Computed values

| Crystal | Symmetry | Case | Functional | Remark | Result |
|---|---|---|---|---|---|
| monoclinic HfO2 | P21/c | Nb on Hf's site next to interstitial F, charge -1, spin 1/2, about C1 symmetry, nucleus: Nb with 7 O at 2.02 to 2.35 Å and 1 F at 2.50 Å, part of the defect and with the most spin | PBEsol on HSE06 geometries | not checked against measurements | ⁹³Nb quadrupole coupling constant e²Qq/h 74.2 MHz |
| NH2-functionalized (101) face of α-cristobalite SiO2 (4.9 groups/nm²) | - | band of the torsion of CH3 bonded to N (mixed with the Hf-N stretch of N bonded to two C and Hf; one mode per cell) at the reacting site after the step N-H* + Hf(NEtMe)4 → N-Hf(NEtMe)3* + HNEtMe, 1.6 nm² surface cell | rev-vdW-DF2 | such values missed their lab check in r2SCAN+rVV10; one of several forms of this termination; the product may have lower forms | harmonic normal-mode frequency 293 cm⁻¹ |
| Hf0.5Zr0.5O2 (polar orthorhombic Pca2₁) doped with Er on 6.25% of the cation sublattice and charge-balanced by vacancies on 1.56% of O sites | - | in-plane cell vectors of the polar phase's (111) plane scaled by -2% biaxial strain, own orientation of lowest energy, one special quasi-random Hf15Zr15Er2O63 cell | r2SCAN+rVV10 | - | mean Bader charge on Er atoms 2.19 e; mean Bader charge on Hf atoms 2.72 e; mean Bader charge on Zr atoms 2.68 e; mean Bader charge on O atoms -1.36 e |
| breaking of the silicon-silicon bond in Si(SiH3)(OH)2-SiH3 (a molecular model of silicon) by the HF2⁻ ion in water | - | A-type (associative) path, +1 explicit H2O, 1 M etchant | LC-ωPBE-D3(BJ)/SMD//B3LYP-D4 | this method missed its lab check; with so few waters the separated reactants lie too high, so the etchant seems too reactive | G(reactant complex) − G(separated reactants) at 25 °C 10.7 kJ mol⁻¹; Gibbs free energy of the first intermediate (adduct) relative to the separated reactants at 25 °C 31.6 kJ mol⁻¹; ΔG_TS2 (Si-Si breaking, T = 25 °C, relative to the free reactants) 77.1 kJ mol⁻¹; relative free energy of the bond-cleaved second intermediate bearing a new group on its center (25 °C, sum of isolated reactants set to zero) 53.5 kJ mol⁻¹; Gibbs energy ΔG of transition state 3 (involving 2 hydrogen transfers) at 25 °C referenced to the reactants at infinite separation 56.2 kJ mol⁻¹; Gibbs free energy change from the separated reactants to the product complex at 25 °C -89.5 kJ mol⁻¹ |
| Si(100)-2×1 slab with the dangling bond of every dimer atom saturated by one H | - | reaction Si-H* + InMe2(dmp) → Si-InMe(dmp)* + CH4 (ligand exchange on a hydrogen-ended surface; dmp = 3-dimethylaminopropyl), cell area 1.18 nm² | r2SCAN+rVV10 | - | equilibrium length of the product's newly created In-Si bond 2.62 Å |
| MoO2Br2 adsorbed on Al-precovered Mo(110) with 14.3 Al atoms per nm² | - | supercell area of 1.12 nm² | RPBE//rev-vdW-DF2 | the same calculation in rev-vdW-DF2 missed its lab check on clean surfaces; an adsorbed state may be short-lived; it may split as it lands | adsorption energy (negative values indicate binding) -2.13 eV; change in adsorbate binding energy from the clean surface (positive = weakened, negative = strengthened) 1.16 eV |
| α-Al2O3 | #167 | complex formed by a La-on-Al substitution and an Y-on-Al substitution, charge -1, spin 1/2, about C1 symmetry, nucleus: Al with 6 O at 1.78 to 2.06 Å, 4.89 Å from the atom with the most spin | PBEsol on HSE06 geometries | - | e²qQ/h of ²⁷Al -12.9 MHz; Voronoi spin population of the atom 0.009 electrons |